Simulation summary

crystal; symmetry; case; functional; energy difference ΔE with respect to the unstrained lattice [meV/atom]; mean in-plane stress (negative in compression) [GPa]
GeSi3Sn2; Imm2; (001) biaxial strain, ε_∥ = +2%, ε_⊥ = 0; MACE-MPA-0 (machine-learned potential); 7.507; 2.248
trigonal selenium; P3221; under biaxial strain of +2% in the (0001) plane; DFT (LDA); 1.636; 0.809